First-principles data

Task: estimate the BEEF-vdW result for Sc₃CuIn₃Si₂ (scandium copper indium silicide) in P6̄2m.
Answer: density of electronic states g(E) within roughly 0.2 eV on either side of the Fermi level 0.599 states/eV per atom

Q: What does optB88-vdW give for Sc₂Zr₂FeRuCo₂ in I4mm?
A: The density of electronic states g(E) within roughly 0.2 eV on either side of the Fermi level is 0.426 states/eV per atom.

Task: estimate the DFT-PBEsol result for the Y-Co-Zn compound Y₃CoZn₂ in P4/mmm.
Answer: density of electronic states g(E) within roughly 0.2 eV on either side of the Fermi level 0.794 states/eV per atom, spin polarisation in the vicinity of the Fermi level -11.26 %, VRH shear modulus G 34.58 GPa, modulus of elasticity (Hill average) 89.73 GPa, single-crystal elastic constant C11 115.8 GPa and single-crystal elastic constant C12 51.35 GPa

Q: What does DFT-PBEsol give for Heusler NbRu₂Al (+1% uniaxial strain along [111])?
A: The density of electronic states g(E) within roughly 0.2 eV on either side of the Fermi level is 0.079 states/eV per atom, the total energy per atom referenced to zero strain is 1.314 meV atom⁻¹ and the applied uniaxial stress (σ > 0 for tension) is 2.958 GPa.

Q: What does hybrid DFT (HSE06) give for ZnPd5As in P4/mmm (on the lattice of MgPd5As)?
A: The density of electronic states g(E) within roughly 0.2 eV on either side of the Fermi level is 0.242 states/eV per atom.

Task: estimate the DFT (r2SCAN) result for the Mo-Co-Al compound Mo₃Co₃Al₂ in R32 (at 4 GPa).
Answer: density of electronic states g(E) within roughly 0.2 eV on either side of the Fermi level 0.833 states/eV per atom

Task: estimate the DFT (r2SCAN) result for ordered GaAs₀.₂Sb₀.₈ in I4̄m2 (on the lattice of In5AsSb4).
Answer: density of electronic states g(E) within roughly 0.2 eV on either side of the Fermi level 0.039 states/eV per atom

Q: What does r2SCAN+SOC give for the Ba-Ga compound BaGa in Cmcm?
A: The density of electronic states g(E) within roughly 0.2 eV on either side of the Fermi level is 1.081 states/eV per atom and the mean Fermi speed is 2.953 10⁵ m/s.

Task: estimate the r2SCAN+SOC result for Ca2AgAl7 in P4mm.
Answer: density of electronic states g(E) within roughly 0.2 eV on either side of the Fermi level 0.213 states/eV per atom

Task: estimate the optB86b-vdW result for CaTiNiAs₂ (calcium titanium nickel arsenide) in I4̄m2.
Answer: density of electronic states g(E) within roughly 0.2 eV on either side of the Fermi level 0.254 states/eV per atom

Q: What does HISS+SOC give for BaMg₄GeSi₂ in P4/mmm?
A: The density of electronic states g(E) within roughly 0.2 eV on either side of the Fermi level is 0.069 states/eV per atom.

Task: estimate the hybrid DFT (HSE06) result for the W-Pt-Ru compound W₂PtRu in Amm2.
Answer: density of electronic states g(E) within roughly 0.2 eV on either side of the Fermi level 0.636 states/eV per atom

Q: What does hybrid DFT (HSE06) give for the Mg-Pd-Pt compound MgPd₃Pt₂ in P3̄m1?
A: The density of electronic states g(E) within roughly 0.2 eV on either side of the Fermi level is 0.547 states/eV per atom, the single-crystal elastic constant C11 is 274.8 GPa, the single-crystal elastic constant C12 is 152.1 GPa, the single-crystal elastic constant C13 is 90.34 GPa, the single-crystal elastic constant C33 is 346.8 GPa and the single-crystal elastic constant C44 is 29.21 GPa.

Q: What does vdW-DF give for SrYPt2Ga2 in P-3m1?
A: The density of electronic states g(E) within roughly 0.2 eV on either side of the Fermi level is 0.557 states/eV per atom.

Q: What does hybrid DFT (HSE06) give for the V-W compound VW₃ in Fm3̄m?
A: The density of electronic states g(E) within roughly 0.2 eV on either side of the Fermi level is 0.324 states/eV per atom and the mean Fermi speed is 8.526 10⁵ m/s.

Q: What does r2SCAN+D3(BJ) give for V₂B₃ (vanadium boride) in Cmcm?
A: The density of electronic states g(E) within roughly 0.2 eV on either side of the Fermi level is 0.369 states/eV per atom.

Task: estimate the HSE12 result for InCu2Sn4 in R-3m (+1% biaxial strain in the (11-20) plane).
Answer: density of electronic states g(E) within roughly 0.2 eV on either side of the Fermi level 0.318 states/eV per atom, total energy per atom referenced to zero strain 1.186 meV atom⁻¹ and mean biaxial stress (tension positive) 0.566 GPa

Q: What does hybrid DFT (HSE06) give for Ta₄NbWC₃ (tantalum niobium tungsten carbide) in P3m1 (remark: doubtful: the k-mesh, or the interpolation on it, may be too coarse)?
A: The density of electronic states g(E) within roughly 0.2 eV on either side of the Fermi level is 0.264 states/eV per atom.

Q: What does GAM give for B2 YAl?
A: The density of electronic states g(E) within roughly 0.2 eV on either side of the Fermi level is 0.328 states/eV per atom and the mean Fermi speed is 5.892 10⁵ m/s.

Q: What does rev-vdW-DF2 give for CaPtGeH in P4/nmm?
A: The density of electronic states g(E) within roughly 0.2 eV on either side of the Fermi level is 0.417 states/eV per atom.

Task: estimate the hybrid DFT (HSE06) result for the Sc-Pd-Pt compound Sc₂Pd₃Pt in R3̄m (on the lattice of Sc2Co3Pt).
Answer: density of electronic states g(E) within roughly 0.2 eV on either side of the Fermi level 0.482 states/eV per atom

Task: estimate the hybrid DFT (HSE06) result for the Pd-Cu compound PdCu in R3̄m (on the lattice of PdAg).
Answer: density of electronic states g(E) within roughly 0.2 eV on either side of the Fermi level 0.380 states/eV per atom and mean Fermi speed 7.699 10⁵ m/s

Q: What does DFT-PBEsol give for HfPd6Zn in P4/mmm?
A: The density of electronic states g(E) within roughly 0.2 eV on either side of the Fermi level is 0.804 states/eV per atom.

Task: estimate the hybrid DFT (HSE06) result for Ti6Sn2O in P-3m1.
Answer: density of electronic states g(E) within roughly 0.2 eV on either side of the Fermi level 0.551 states/eV per atom